Compound  Symmetry  Functional  Calculated direct gap E_g,dir [eV]  measured
SrO  P6₃/mmc, #194  HSE06  4.490  SrO (NaCl structure, Fm-3m): smallest direct gap 5.79 eV (2 K, at X)
Al8PAs6Sb  R3m  HSE06  1.537  -